Calculated properties

the reaction CH3CH* → CH3C* + H* on Rh(211) by harmonic transition-state theory on optB88-vdW//rev-vdW-DF2 (remark: the same calculation in rev-vdW-DF2 missed its lab check on barriers) -> log10 of the forward rate coefficient in s⁻¹ at 200 °C 10.4, log10 of the forward rate coefficient in s⁻¹ at 300 °C 10.8, log10 of the forward rate coefficient in s⁻¹ at 400 °C 11.1, log10 of the reverse rate constant in s⁻¹ at 300 °C, per site at unit coverages 5.8
decomposition of adsorbed MoH(CO)2 to adsorbed MoH(CO) and adsorbed CO on the Mo(110) surface by harmonic transition-state theory on r2SCAN+rVV10//rev-vdW-DF2 (remark: the same calculation in rev-vdW-DF2 missed its lab check on barriers) -> log10 of the forward rate coefficient in s⁻¹ at 200 °C 7.6, log10 of the forward rate coefficient in s⁻¹ at 300 °C 8.6, log10 of the forward rate coefficient in s⁻¹ at 400 °C 9.3, log10 of the reverse rate constant in s⁻¹ at 300 °C, per site at unit coverages 11.0
reaction SiN(CH3)2* + H* → HN(CH3)2* + Si* on Ru/Si-terminated CsCl-type RuSi(110) by harmonic transition-state theory on r2SCAN+rVV10//rev-vdW-DF2 (remark: the same calculation in rev-vdW-DF2 missed its lab check on barriers; the saddle is only one stage's, and another may be higher; DFT didn't follow the whole path) -> log10 of the forward rate coefficient in s⁻¹ per surface site at 200 °C, for unit coverages of the reactants -5.8, log10 of the forward rate coefficient in s⁻¹ per surface site at 300 °C, for unit coverages of the reactants -2.6, log10 of the forward rate coefficient in s⁻¹ per surface site at 400 °C, for unit coverages of the reactants -0.4, log10 of the reverse rate constant in s⁻¹ at 300 °C, per site at unit coverages 4.9
the reaction CH3OH* → CH3* + OH* on Ru(0001) precovered with 1.3 (EtCp) per nm², 1.59 nm² cell by harmonic transition-state theory on RPBE//rev-vdW-DF2 (remark: only an estimate, as no saddle converged) -> log10 of the forward rate coefficient in s⁻¹ at 200 °C -3.7, log10 of the forward rate coefficient in s⁻¹ at 300 °C -0.8, log10 of the forward rate coefficient in s⁻¹ at 400 °C 1.2, log10 of the reverse rate constant in s⁻¹ at 300 °C, per site at unit coverages -4.7, log10(reaction probability per collision from the gas) at 300 °C, site blocking by the layer ignored -17.0
the reaction Al(N(CH3)2)Br2* → AlBr2* + N(CH3)2* on Al-terminated γ-TiAl(110) by harmonic transition-state theory on optB88-vdW//rev-vdW-DF2 (remark: the same calculation in rev-vdW-DF2 missed its lab check on barriers) -> log10 of the forward rate coefficient in s⁻¹ at 200 °C 4.5, log10 of the forward rate coefficient in s⁻¹ at 300 °C 6.1, log10 of the forward rate coefficient in s⁻¹ at 400 °C 7.2, log10 of the reverse rate constant in s⁻¹ at 300 °C, per site at unit coverages 8.5, log10 γ at 300 °C, γ = reaction probability per gas-surface collision 0.0
Al(CH3CH(CH3)O)(C2H5)* → Al(C2H5)* + CH3CH(CH3)O* on the Al-terminated Al3Ti(110) surface by harmonic transition-state theory on r2SCAN+rVV10//rev-vdW-DF2 (remark: the same calculation in rev-vdW-DF2 missed its lab check on barriers; the saddle has no imaginary mode on a rigid slab) -> log10 of the forward rate coefficient in s⁻¹ at 200 °C 6.6, log10 of the forward rate coefficient in s⁻¹ at 300 °C 7.6, log10 of the forward rate coefficient in s⁻¹ at 400 °C 8.3, log10 of the reverse rate constant in s⁻¹ at 300 °C, per site at unit coverages 10.3
SiH3SiHSiH3* → SiH3SiH* + SiH3* on Si-terminated NiSi2(111) by harmonic transition-state theory on r2SCAN+rVV10//rev-vdW-DF2 (remark: the same calculation in rev-vdW-DF2 missed its lab check on barriers) -> log10 of the forward rate coefficient in s⁻¹ at 200 °C 6.1, log10 of the forward rate coefficient in s⁻¹ at 300 °C 7.1, log10 of the forward rate coefficient in s⁻¹ at 400 °C 7.8, log10 of the reverse rate constant in s⁻¹ at 300 °C, per site at unit coverages 3.7
reaction AlH(CH3)2Cl* + Ir(CO)3* → Al(CH3)2Cl* + IrH(CO)3* on the Al/Ir-terminated IrAl(110) surface by harmonic transition-state theory on RPBE//rev-vdW-DF2 (remark: a bond is so stretched that an adsorbate may be little more than its pieces) -> log10 of the forward rate coefficient in s⁻¹ per surface site at 200 °C, for unit coverages of the reactants 1.0, log10 of the forward rate coefficient in s⁻¹ per surface site at 300 °C, for unit coverages of the reactants 3.1, log10 of the forward rate coefficient in s⁻¹ per surface site at 400 °C, for unit coverages of the reactants 4.5